Calculated properties

DFT-r2SCAN gives a free-standing 0.91 nm thick (010) film of TiSi [Pnma] (5 atomic layers, 300 K, current along [001], by projection on atomic spheres) (remark: very sensitive to the Fermi level) a layer-resolved ballistic conductance fraction (layer 1 from the top, mixed Ti–Si plane) of 31.1 %, a layer-resolved ballistic conductance fraction (layer 2 from the top, mixed Ti–Si plane) of 12.2 % and a layer-resolved ballistic conductance fraction (layer 3 from the top, mixed Ti–Si plane) of 13.2 %.

DFT-PBEsol gives wurtzite Al0.67Sc0.33N containing 16.7 at.% gallium relative to total cations (uniform switching path through layered-hexagonal, (0001) film, ε_biax = 0%, one quasirandom Al24Sc16Ga8N48 cell) (remark: the same calculation in r2SCAN+rVV10 missed its lab check; real films switch at far lower fields) a theoretical intrinsic coercivity from the steepest slope of the polarization-reversal path, forward of 20.8 MV/cm and an intrinsic coercive field for backward switching, from the steepest slope of the energy path of 20.8 MV/cm.

ωB97X-D3(BJ) gives gaseous MoH2F2 (name: difluorodihydridomolybdenum) (remark: a ground state's spin is unsure) a Mo–H interatomic distance (central atom to ligand) of 1.676 Å, a Mo–F interatomic distance (central atom to ligand) of 1.844 Å, a F–Mo–F angle of 122 deg, a F–Mo–H angle of 110 deg and a H–Mo–H angle of 91 deg.

harmonic transition-state theory on optB88-vdW//rev-vdW-DF2 predicts that the dissociation of adsorbed SiBr3N(CH3)2 into adsorbed N(CH3)2 and SiBr3 on Si-terminated C49 TiSi2(021) (lattice parameters a < c < b) (remark: the same calculation in rev-vdW-DF2 missed its lab check on barriers; only an estimate, as no saddle converged) has a 200 °C forward rate constant, log10(k/s⁻¹) of -1.4, a 300 °C forward rate constant, log10(k/s⁻¹) of 1.1, a 400 °C forward rate constant, log10(k/s⁻¹) of 2.8, a log10 of the backward rate constant in site⁻¹ s⁻¹ at 300 °C and unit coverages of -5.7 and a log10 γ at 300 °C, γ = reaction probability per gas-surface collision of -10.1.